First-principles data

1. Ga2Al2AsP3 (Fmm2, no. 42): GFN1-xTB (tight binding) energy of mixing from GaAlP2 and GaAlAs2 in the P-4m2 structure -20.66 meV/atom